| formula | case | method | remark | result |
|---|---|---|---|---|
| 3C-SiC (110) with a Hf2Au overlayer | - | r²SCAN with HSE06 band edges | this method failed its lab check | Ec − EF at the interface 0.64 eV; EF − Ev at the interface 1.58 eV |
| boron arsenide (001) with a Nb3Ga2 overlayer | - | r²SCAN with HSE06 band edges | this method failed its lab check | Ec − EF at the interface 1.21 eV; EF − Ev at the interface 0.55 eV |
| Ni dopant on the interfacial W site of the WSi2(110)/Si(111) contact | incorporated dose: 0.49x10^14 at/cm2 | r²SCAN | another sort of site lies lower; the contact is strongly strained; an idealized interface; this method failed its lab check | segregation energy from bulk WSi2 -0.96 eV |
| Ag(001) on VC(110) (rock salt structure) | - | r²SCAN+rVV10 | - | interface spacing 2.06 Å |
| zirconia/crystalline Ag3Ti interface, with 4.5 interfacial O atoms per nm² | - | r²SCAN | a learned potential made the glass; this method failed its lab check | WF_eff 4.136 eV |
| zinc (0001) in contact with lead fluoride (111) (fluorite structure) | - | r²SCAN+rVV10 | - | interface spacing 2.54 Å |
| rhombohedral MgPdF6 (01-12) on a cubic gadolinium titanate (100) substrate | - | r²SCAN+rVV10 with HSE06 band edges | 4f levels left out | valence band step from Gd2Ti2O7 to MgPdF6 -2.83 eV; conduction band step from Gd2Ti2O7 to MgPdF6 -3.08 eV |
| c-BN (001) with a RhPb2 overlayer | - | r²SCAN | - | interface energy per unit area 4.95 J/m2 |
| R3m MoS2(0001) on F-43m SiC(111)B | - | r²SCAN+rVV10 | - | work of separation per unit area 0.72 J/m2; shortest nearest-neighbour distance across the interface 2.27 Å; interfacial dipole -0.23 eV |
| cubic lithium chloride (100) on a tetragonal CuBS2 (101) substrate | - | r²SCAN+rVV10 with HSE06 band edges | - | valence band step from CuBS2 to LiCl -3.71 eV; conduction band step from CuBS2 to LiCl 1.45 eV |
| Si→Bi substitution at the Y3Si5(0001)/Si(111) junction interface | incorporated dose: 1.3x10^14 at/cm2 | HSE06 | a lone dopant may differ; an idealized interface; the same calculation in r2SCAN failed its lab check | electron Schottky barrier height 0.07 eV; hole barrier height 1.08 eV |
| cubic niobium (111)/hexagonal Ta4AlC3 (0001) | - | r²SCAN+rVV10 | - | work of separation per unit area 3.94 J/m2; shortest nearest-neighbour distance across the interface 2.61 Å; ΔΦ (Nb relative to Ta4AlC3) -1.03 eV |